Computed values

When the point defect V_Sb⁰ (site 1 of 3) in BiSb₃Se₃Te₃ [Cm] (30-site supercell) is calculated with r²SCAN, the computed widest gap near the Fermi level is 0.314 eV and the computed gap between filled and empty levels is 0.000 eV.
When a (112̄0) slab of Y₂ScInN₄ [R3̄m] (slab thickness = 5.0 Å) is calculated with HSEsol, the computed band gap is 1.10 eV.
When Cs₄H₄Se₃SO₁₆ [P1] is calculated with PBE, the mean electron mass is 0.87 electron masses.
When Co substituting for Ni (16-fold site) in ZrNi5 [F-43m] (1 in 20) is calculated with LDA, the largest spin moment on one atom is 1.512 μB.
When the (11-20) surface of PbSiGe2 [R3m] (8.3 Å film) is calculated with PBEsol+D3(BJ) (remark: doubtful), the density of states within about 0.2 eV of the Fermi level is 0.234 states/eV per atom.
We ran MACE-MPA-0 (machine-learned potential) on a (110) slab of CoNiCu₂ [Pmmm] (slab thickness = 8.1 Å) and found that its surface energy is 1.58 J/m².
We ran optB88-vdW on In₂GaB₂AlAs₆ [Cm] and found that its energy of formation is -0.10 eV per atom.
When NbSiC₂ [P3m1] is calculated with PBE, the computed band gap is 0.00 eV.
When the (110) surface of chalcopyrite AgInSe2 [I-42d] (13.1 Å film) is calculated with PBE, the surface energy is 0.27 J/m².
When Bi substituting for Ge in Sn3Ge2SiN8 [Imm2] (1 in 4) is calculated with MS2 (remark: doubtful), the net spin moment of the cell is 0.185 μB and the largest spin moment on one atom is 0.027 μB.
When the point defect P_Sb (site 2 of 2) in Ga₂AsSb [R3m] (1 of 8 replaced) is calculated with r²SCAN, the density of states within about 0.4 eV of the Fermi level is 0.034 states/eV per atom.
We ran BLYP on the point defect Se_F in BaCaF₂Cl₂ [P4mm] (1 of 8 replaced) and found that its net spin moment of the cell is 0.998 μB and its largest spin moment on one atom is 0.434 μB.
When Ca₉Sn₂GeO₃ [P3̄m1] is calculated with PBE, the energy of formation is -1.61 eV per atom.
When CsCd₄As₃ [R3̄m] is calculated with PET-OMAD-S (machine-learned potential), the energy of formation is -0.22 eV per atom.
We ran HSE06@PBE on a 2D sheet of InGaSe₂ [P6₃mc] (number of layers: 2) (remark: doubtful) and found that its electron affinity is 4.09 eV.
When Sb₄Se₃Te₃ [C2/m] is calculated with PBEsol, the lattice constant a is 19.55 Å, the lattice constant b is 4.144 Å, the lattice constant c is 7.185 Å, the density is 6.355 g/cm³, the mean distance to the nearest neighbour is 2.885 Å and the β of the conventional cell is 96.55 °.
When a 2D sheet of BiSbTe₃ [R3m] (1 layer thick) is calculated with LDA (remark: doubtful: it includes the strain energy of another functional's geometry), the energy of formation is -0.10 eV per atom.
We ran PBEsol on the point defect V_P⁰ (site 7 of 8) in In₂GaAlP₄ [Cm] (32-site supercell) and found that its mean outward shift of the defect site's first shell of neighbours is -0.219 Å and its largest shift of a host atom is 0.577 Å.
We ran vdW-DF on a (101̄0) slab of TaMoN₂ [P3̄m1] (slab thickness = 10.0 Å) and found that its density of states within about 0.2 eV of the Fermi level is 0.410 states/eV per atom.
We ran PBEsol on Y2TaNbO8 [P2] and found that its computed widest gap near the Fermi level is 3.568 eV and its computed gap between filled and empty levels is 3.568 eV.
When MnCoS₂ [R3̄m] is calculated with MACE-MPA-0 (machine-learned potential), the energy of formation is -0.31 eV per atom.
We ran MACE-MPA-0 (machine-learned potential) on CdZnSnGeO6 [R3] and found that its shear modulus (Hill average) is 43.13 GPa, its Young's modulus (Hill average) is 111.8 GPa, its elastic constant C11 is 257.7 GPa, its elastic constant C12 is 118.5 GPa, its elastic constant C13 is 40.19 GPa and its elastic constant C33 is 80.63 GPa.
We ran PET-MAD-S 1.6 (machine-learned potential) on the point defect Li_Si (next to 1 C) in Si₇C [P4̄3m] (1 of 28 replaced) and found that its substitution energy is 0.76 eV.
When In₆Te₄SeS [Cm] is calculated with PBE+D3(BJ), the energy of formation is -0.34 eV per atom.
We ran PET-OMat-S (machine-learned potential) on Mo₃SiC₄ [P4̄3m] and found that its bulk modulus is 217 GPa.
We ran PBEsol on the point defect C_N (site 3 of 3) in In₅AlN₆ [P4̄m2] (dopant: C, 8.33%) and found that its lattice constant a is 3.453 Å, its lattice constant c is 14.80 Å, its mean distance from the doped site to its 4 nearest neighbours is 2.095 Å and its change in volume per atom is 1.094 %.
When a 2D sheet of Ge₆Te₅S is calculated with PBE, the mean distance to the nearest neighbour is 2.644 Å, the height between the outermost atoms is 3.124 Å, the lattice constant a is 6.078 Å, the lattice constant b is 9.422 Å, the mean distance from Te to its 3 nearest neighbours is 2.835 Å and the mean distance from S to its 3 nearest neighbours is 2.467 Å.
We ran optB88-vdW on TaWS₄ [P6̄m2] (remark: doubtful: it includes the strain energy of another functional's geometry) and found that its energy of formation is -1.09 eV per atom.
When a sheet of MnGeCl6 [R3] (2 layers) is calculated with LDA, the electron affinity is 5.59 eV.
We ran SevenNet-0 (machine-learned potential) on PdCrSb₂ [P3̄m1] and found that its volume is 21.0 Å³ per atom.
When the point defect Pt_Ag in chalcopyrite silver indium sulfide (1 of 8 replaced) is calculated with r²SCAN, the lattice constant a is 5.929 Å, the lattice constant c is 11.07 Å, the mean distance from the doped site to its 4 nearest neighbours is 2.402 Å and the change in volume per atom is -1.086 %.
When Al₂GaP₃ [P3m1] is calculated with PBE, the lattice constant a is 3.894 Å and the lattice constant c is 9.532 Å.